1. CuO in F-43m, -2.4% uniaxial strain along [110]: MACE-MPA-0 (machine-learned potential) E_strain 0.611 meV per atom, σ (uniaxial, tension positive) -0.769 GPa
2. tetragonal Hf-Cu-Ni-Al compound Hf2CuNi3Al2 in P-4m2: r²SCAN resistivity ρ at 300 K 39.2 uOhm cm
3. orthorhombic Re-Os compound ReOs in Pmma: r²SCAN v_L (polycrystal) 5.866 km s⁻¹, polycrystalline shear wave velocity 3.371 km s⁻¹, Θ_D (elastic) 458.9 K
4. tetragonal Lu-Ga compound Lu2Ga in I4/mmm, in the Y2Ga lattice: GGA-PBEsol phonon-limited basal-plane resistivity at room temperature 35.90 uOhm cm, 300 K lattice-scattering resistivity along c 84.76 uOhm cm, λ_ep 0.436, 300 K electron mean free path 4.431 nm